First-principles data

Task: estimate the r²SCAN result for vacancy-mediated K diffusion in RuSi (ruthenium monosilicide) (Pm-3m, #221) (at a Si lattice site with a paired Si vacancy, rich limits bounded by the pure elements or by spontaneously forming vacancies, no competing compounds included) (remark: this method missed its lab check; may not be converged with the cell's size; diffusion in real samples may be far faster).
Answer: diffusion activation energy at the equilibrium vacancy concentration under Ru-rich conditions 2.06 eV and diffusion activation energy at the equilibrium vacancy concentration under Si-rich conditions 2.33 eV

Task: estimate the PBEsol on r2SCAN geometries result for vacancy-mediated Re diffusion in RhAl (rhodium aluminide) (Pm-3m, #221) (at an Al lattice site with a paired Al vacancy, rich limits bounded by the pure elements or by spontaneously forming vacancies, no competing compounds included) (remark: the same calculation in r2SCAN missed its lab check; diffusion in real samples may be far faster).
Answer: diffusion activation energy at the equilibrium vacancy concentration under Rh-rich conditions 3.39 eV and diffusion activation energy at the equilibrium vacancy concentration under Al-rich conditions 5.33 eV

Q: What does RPBE on r2SCAN geometries give for vacancy-mediated Ir diffusion in WSi2 (tungsten disilicide) (I4/mmm, #139) (at a W lattice site with a paired W vacancy, rich limits bounded by the pure elements or by spontaneously forming vacancies, no competing compounds included) (remark: the same calculation in r2SCAN missed its lab check; may not be converged with the cell's size; an upper bound; diffusion in real samples may be far faster)?
A: The diffusion activation energy at the equilibrium vacancy concentration under W-rich conditions is 8.77 eV and the diffusion activation energy at the equilibrium vacancy concentration under Si-rich conditions is 7.86 eV.

Task: estimate the r²SCAN result for vacancy-mediated Mo diffusion in V2N (divanadium nitride) (P-31m, #162) (at a V lattice site with a paired V vacancy, rich limits bounded by the pure elements or by spontaneously forming vacancies, no competing compounds included) (remark: this method missed its lab check; a lower path may be missing; diffusion in real samples may be far faster).
Answer: diffusion activation energy at the equilibrium vacancy concentration under V-rich conditions 5.25 eV and diffusion activation energy at the equilibrium vacancy concentration under N-rich conditions 3.61 eV

Task: estimate the PBEsol on r2SCAN geometries result for vacancy-mediated La diffusion in V2AlC (vanadium aluminum carbide) (P63/mmc, #194) (replacing aluminum, with an aluminum-site vacancy as its partner) (remark: the same calculation in r2SCAN missed its lab check; may not be converged with the cell's size; diffusion in real samples may be far faster).
Answer: Q with thermal equilibrium vacancies (relative to bulk Al) 2.93 eV

Task: estimate the r²SCAN result for vacancy-mediated Mn diffusion in TiTaN2 (I41/amd, #141) (atomically ordered alloy, impurity substituting for nitrogen and paired with a vacant nitrogen site) (remark: this method missed its lab check; a lower path may be missing; diffusion in real samples may be far faster).
Answer: Q with thermal equilibrium vacancies (relative to N2) 3.69 eV

Q: What does optB86b-vdW on r2SCAN geometries give for vacancy-mediated Sn diffusion in HfC (hafnium monocarbide) (Fm-3m, #225) (at a Hf lattice site with a paired Hf vacancy, rich limits bounded by the pure elements or by spontaneously forming vacancies, no competing compounds included) (remark: the same calculation in r2SCAN missed its lab check; a lower resting form isn't counted; a lower path may be missing; diffusion in real samples may be far faster)?
A: The diffusion activation energy at the equilibrium vacancy concentration under Hf-rich conditions is 12.25 eV and the diffusion activation energy at the equilibrium vacancy concentration under C-rich conditions is 10.83 eV.

Q: What does RPBE on r2SCAN geometries give for Li migration by the vacancy mechanism in TiB2 (P6/mmm) (on Ti's site, paired with a vacancy of Ti, rich limits set by the pure elements or spontaneous vacancies, ignoring other compounds) (remark: the same calculation in r2SCAN missed its lab check; may not be converged with the cell's size; diffusion in real samples may be far faster)?
A: The diffusion activation energy at the equilibrium vacancy concentration under Ti-rich conditions is 10.06 eV and the diffusion activation energy at the equilibrium vacancy concentration under B-rich conditions is 6.96 eV.

Q: What does optB86b-vdW on r2SCAN geometries give for vacancy-mediated Rh diffusion in Ti2AlC (P63/mmc, #194) (replacing aluminum, with an aluminum-site vacancy as its partner) (remark: the same calculation in r2SCAN missed its lab check; diffusion in real samples may be far faster)?
A: The Q with thermal equilibrium vacancies (relative to bulk Al) is 3.61 eV.

Task: estimate the PBEsol on r2SCAN geometries result for vacancy-mediated Cd diffusion in Mo3Si (trimolybdenum silicide) (Pm-3n, #223) (at a Mo lattice site with a paired Mo vacancy, rich limits bounded by the pure elements or by spontaneously forming vacancies, no competing compounds included) (remark: the same calculation in r2SCAN missed its lab check; an upper bound; diffusion in real samples may be far faster).
Answer: diffusion activation energy at the equilibrium vacancy concentration under Mo-rich conditions 4.26 eV and diffusion activation energy at the equilibrium vacancy concentration under Si-rich conditions 3.76 eV

Q: What does RPBE on r2SCAN geometries give for vacancy-mediated Os diffusion in VN (vanadium mononitride) (P-6m2, #187) (at a V lattice site with a paired V vacancy, rich limits bounded by the pure elements or by spontaneously forming vacancies, no competing compounds included) (remark: the same calculation in r2SCAN missed its lab check; diffusion in real samples may be far faster)?
A: The diffusion activation energy at the equilibrium vacancy concentration under V-rich conditions is 6.27 eV and the diffusion activation energy at the equilibrium vacancy concentration under N-rich conditions is 4.32 eV.

Q: What does RPBE on r2SCAN geometries give for vacancy-mediated In diffusion in W2C (tungsten semicarbide) (P-31m, #162) (at a W lattice site with a paired W vacancy, rich limits bounded by the pure elements or by spontaneously forming vacancies, no competing compounds included) (remark: the same calculation in r2SCAN missed its lab check; diffusion in real samples may be far faster)?
A: The diffusion activation energy at the equilibrium vacancy concentration under W-rich conditions is 4.08 eV and the diffusion activation energy at the equilibrium vacancy concentration under C-rich conditions is 4.02 eV.

Q: What does optB86b-vdW on r2SCAN geometries give for vacancy-mediated Sn diffusion in ScAl (Pm-3m, #221) (initial Sn substitution on the Sc sublattice with an Sc vacancy, most stable pair places Sn on an Al site, chemical-potential bounds set by the pure elements or zero vacancy formation energy, no other compounds considered) (remark: the same calculation in r2SCAN missed its lab check; the whole cell distorts, so it may depend on the cell's size; may not be converged with the cell's size; an upper bound; diffusion in real samples may be far faster)?
A: The diffusion activation energy at the equilibrium vacancy concentration under Sc-rich conditions is 2.06 eV and the diffusion activation energy at the equilibrium vacancy concentration under Al-rich conditions is 1.11 eV.

Task: estimate the RPBE on r2SCAN geometries result for vacancy-mediated Au diffusion in NbN (niobium mononitride) (P-6m2, #187) (at a N lattice site with a paired N vacancy, rich limits bounded by the pure elements or by spontaneously forming vacancies, no competing compounds included) (remark: the same calculation in r2SCAN missed its lab check; diffusion in real samples may be far faster).
Answer: diffusion activation energy at the equilibrium vacancy concentration under Nb-rich conditions 4.12 eV and diffusion activation energy at the equilibrium vacancy concentration under N-rich conditions 6.03 eV

Task: estimate the r²SCAN result for vacancy-mediated In diffusion in Nb2N (diniobium nitride) (P-31m, #162) (at a Nb lattice site with a paired Nb vacancy, rich limits bounded by the pure elements or by spontaneously forming vacancies, no competing compounds included) (remark: this method missed its lab check; diffusion in real samples may be far faster).
Answer: diffusion activation energy at the equilibrium vacancy concentration under Nb-rich conditions 5.91 eV and diffusion activation energy at the equilibrium vacancy concentration under N-rich conditions 4.33 eV

Q: What does r²SCAN give for vacancy-mediated Mn diffusion in Ti2CN (I41/amd, #141) (atomically ordered alloy, impurity substituting for titanium and paired with a vacant titanium site) (remark: this method missed its lab check; diffusion in real samples may be far faster)?
A: The Q with thermal equilibrium vacancies (relative to bulk Ti) is 9.55 eV.

Q: What does r²SCAN give for Os migration by the vacancy mechanism in TiSi (Pnma) (on Ti's site, paired with a vacancy of Ti, axes b < c < a, rich limits set by the pure elements or spontaneous vacancies, ignoring other compounds) (remark: this method missed its lab check; diffusion in real samples may be far faster)?
A: The diffusion activation energy at the equilibrium vacancy concentration under Ti-rich conditions is 6.18 eV and the diffusion activation energy at the equilibrium vacancy concentration under Si-rich conditions is 4.57 eV.

Q: What does r²SCAN give for vacancy-mediated Rh diffusion in ZrN (zirconium mononitride) (Fm-3m, #225) (at a Zr lattice site with a paired Zr vacancy, rich limits bounded by the pure elements or by spontaneously forming vacancies, no competing compounds included) (remark: this method missed its lab check; diffusion in real samples may be far faster)?
A: The diffusion activation energy at the equilibrium vacancy concentration under Zr-rich conditions is 4.82 eV and the diffusion activation energy at the equilibrium vacancy concentration under N-rich conditions is 2.61 eV.

Task: estimate the r²SCAN result for vacancy-mediated Ca diffusion in Ru2Al3 (I4/mmm, #139) (at a Ru lattice site with a paired Ru vacancy, rich limits bounded by the pure elements or by spontaneously forming vacancies, no competing compounds included) (remark: this method missed its lab check; diffusion in real samples may be far faster).
Answer: diffusion activation energy at the equilibrium vacancy concentration under Ru-rich conditions 4.96 eV and diffusion activation energy at the equilibrium vacancy concentration under Al-rich conditions 3.05 eV

Q: What does optB86b-vdW on r2SCAN geometries give for Sc migration by the vacancy mechanism in Mo2C (Pbcn) (on Mo's site, paired with a vacancy of Mo, axes a < c < b, rich limits set by the pure elements or spontaneous vacancies, ignoring other compounds) (remark: the same calculation in r2SCAN missed its lab check; diffusion in real samples may be far faster)?
A: The diffusion activation energy at the equilibrium vacancy concentration under Mo-rich conditions is 5.36 eV and the diffusion activation energy at the equilibrium vacancy concentration under C-rich conditions is 5.08 eV.

Task: estimate the r²SCAN result for Li migration by the vacancy mechanism in Ni3Si (Pm-3m) (on Ni's site, paired with a vacancy of Ni, rich limits set by the pure elements or spontaneous vacancies, ignoring other compounds) (remark: this method missed its lab check; an upper bound; diffusion in real samples may be far faster).
Answer: diffusion activation energy at the equilibrium vacancy concentration under Ni-rich conditions 2.59 eV and diffusion activation energy at the equilibrium vacancy concentration under Si-rich conditions 2.01 eV

Task: estimate the optB86b-vdW on r2SCAN geometries result for vacancy-mediated Mg diffusion in HfN (hafnium mononitride) (Fm-3m, #225) (at a Hf lattice site with a paired Hf vacancy, rich limits bounded by the pure elements or by spontaneously forming vacancies, no competing compounds included) (remark: the same calculation in r2SCAN missed its lab check; diffusion in real samples may be far faster).
Answer: diffusion activation energy at the equilibrium vacancy concentration under Hf-rich conditions 6.08 eV and diffusion activation energy at the equilibrium vacancy concentration under N-rich conditions 4.42 eV

Q: What does PBEsol on r2SCAN geometries give for vacancy-mediated Re diffusion in Ta2C (tantalum hemicarbide) (P-3m1, #164) (at a Ta lattice site with a paired Ta vacancy, rich limits bounded by the pure elements or by spontaneously forming vacancies, no competing compounds included) (remark: the same calculation in r2SCAN missed its lab check; a structure wasn't relaxed in its final electronic state; diffusion in real samples may be far faster)?
A: The diffusion activation energy at the equilibrium vacancy concentration under Ta-rich conditions is 9.57 eV and the diffusion activation energy at the equilibrium vacancy concentration under C-rich conditions is 8.57 eV.

Q: What does r²SCAN give for Ca migration by the vacancy mechanism in Nb (Im-3m) (on Nb's site, paired with a vacancy of Nb) (remark: this method missed its lab check on differences between solutes)?
A: The activation energy of diffusion with equilibrium vacancies is 2.72 eV and the activation energy of diffusion at a fixed vacancy concentration is -0.06 eV.

Q: What does r²SCAN give for vacancy-mediated Fe diffusion in OsAl (Pm-3m, #221) (at an Os lattice site with a paired Os vacancy, rich limits bounded by the pure elements or by spontaneously forming vacancies, no competing compounds included) (remark: this method missed its lab check; an upper bound; diffusion in real samples may be far faster)?
A: The diffusion activation energy at the equilibrium vacancy concentration under Os-rich conditions is 4.24 eV and the diffusion activation energy at the equilibrium vacancy concentration under Al-rich conditions is 3.35 eV.

Task: estimate the PBEsol on r2SCAN geometries result for Ir diffusion via vacancies in IrSi (iridium monosilicide) (Pnma, #62) (matrix self-diffusion, conventional cell b < a < c, Δμ_i ≤ 0 and vacancy E_f ≥ 0 as the only bounds on the rich limits, no limits from other compounds) (remark: the same calculation in r2SCAN missed its lab check; an upper bound; diffusion in real samples may be far faster).
Answer: diffusion activation energy at the equilibrium vacancy concentration under Ir-rich conditions 4.81 eV and diffusion activation energy at the equilibrium vacancy concentration under Si-rich conditions 3.35 eV

Task: estimate the optB86b-vdW on r2SCAN geometries result for vacancy-mediated Ag diffusion in Ti3SiC2 (titanium silicocarbide) (P63/mmc, #194) (replacing silicon, with a silicon-site vacancy as its partner) (remark: the same calculation in r2SCAN missed its lab check; diffusion in real samples may be far faster).
Answer: Q with thermal equilibrium vacancies (relative to bulk Si) 3.00 eV

Task: estimate the optB86b-vdW on r2SCAN geometries result for vacancy-mediated Pt diffusion in Os (osmium) (P63/mmc, #194) (replacing osmium, with an osmium-site vacancy as its partner) (remark: the same calculation in r2SCAN missed its lab check on differences between solutes).
Answer: activation energy of diffusion with equilibrium vacancies 6.02 eV and activation energy of diffusion at a fixed vacancy concentration 2.71 eV

Q: What does optB86b-vdW on r2SCAN geometries give for vacancy-mediated Ni diffusion in CoSi2 (cobalt disilicide) (Fm-3m, #225) (initial Ni substitution on the Si sublattice with an Si vacancy, most stable pair places Ni on a Co site, chemical-potential bounds set by the pure elements or zero vacancy formation energy, no other compounds considered) (remark: the same calculation in r2SCAN missed its lab check; an upper bound; a lower path may be missing; diffusion in real samples may be far faster)?
A: The diffusion activation energy at the equilibrium vacancy concentration under Co-rich conditions is 3.00 eV and the diffusion activation energy at the equilibrium vacancy concentration under Si-rich conditions is 3.68 eV.

Q: What does RPBE on r2SCAN geometries give for Bi migration by the vacancy mechanism in Mo3Al (Pm-3n) (on Mo's site, paired with a vacancy of Mo, rich limits set by the pure elements or spontaneous vacancies, ignoring other compounds) (remark: the same calculation in r2SCAN missed its lab check; an upper bound; diffusion in real samples may be far faster)?
A: The diffusion activation energy at the equilibrium vacancy concentration under Mo-rich conditions is 4.96 eV and the diffusion activation energy at the equilibrium vacancy concentration under Al-rich conditions is 4.65 eV.

Task: estimate the PBEsol on r2SCAN geometries result for vacancy-mediated Be diffusion in Ti2AlN (P63/mmc, #194) (replacing aluminum, with an aluminum-site vacancy as its partner) (remark: the same calculation in r2SCAN missed its lab check; diffusion in real samples may be far faster).
Answer: Q with thermal equilibrium vacancies (relative to bulk Al) 4.00 eV

Task: estimate the RPBE on r2SCAN geometries result for vacancy-mediated Cd diffusion in TaSi2 (tantalum disilicide) (P6222, #180) (at a Si lattice site with a paired Si vacancy, rich limits bounded by the pure elements or by spontaneously forming vacancies, no competing compounds included) (remark: the same calculation in r2SCAN missed its lab check; diffusion in real samples may be far faster).
Answer: diffusion activation energy at the equilibrium vacancy concentration under Ta-rich conditions 1.94 eV and diffusion activation energy at the equilibrium vacancy concentration under Si-rich conditions 2.61 eV